At the PBEsol level, the Ti<sub>6</sub>InSb<sub>2</sub> (10-10) surface (space group #189) (d<sub>slab</sub> = 12.5 Å) shows a surface energy of 1.78 J/m2.
According to PBEsol, Nb<sub>4</sub>Si<sub>4</sub>BiSb<sub>3</sub> (space group #107) has a density of states within about 0.4 eV of the Fermi level of 0.236 states/eV per atom and an energy of mixing from NbSiSb and NbSiBi in the P4/nmm structure of 6.573 meV/atom.